According to PET-OMAD-S (machine-learned potential), Ag2Cu3Al5 (C2/m) has a mean atomic volume of 15 Å³/atom.
At the PET-OMAD-S (machine-learned potential) level, diindium monoxide (Pn-3m) shows a mean atomic volume of 21 Å³/atom.